First-principles data

Crystal & Space group & Theory & Computed band gap [eV] & experiment \\
\hline
AgCd & P31m, no. 157 & r2SCAN & 0.0 & AgCd (Pm-3m): band gap 0 eV (metallic, no gap) \\
ordered Hf0.5Zr0.5O2 & Pm, no. 6 & HSE06 & 5.2 & - \\